Computed values

crystal	system	functional	remark	¹⁷O quadrupolar coupling constant C_Q [MHz]
amorphous In-Ga-Zn-O (In:Ga:Zn = 4:2:3)	O atom (bonded to 3 In; 3.61 Å from the defect) at an O vacancy (charge 0; the missing O was bonded to 3 In and 1 Zn; nearest metals In at 1.7 Å, In at 2.1 Å, Zn at 2.4 Å, In at 2.7 Å and Zn at 3.1 Å)	LAK on r2SCAN geometries	such values missed their lab check; a learned potential made the glass; it may ionize in a larger cell	3.98